First-principles data

| Crystal | Space group | System | Method | Mean distance to the nearest neighbour [Å] | Height between the outermost atoms [Å] | Lattice constant a [Å] |
|---|---|---|---|---|---|---|
| monoclinic AlCl3 | C2/m | two-dimensional (2D) nanosheet, 1 layer | PBE+D3(BJ) | 2.334 | 2.671 | 5.950 |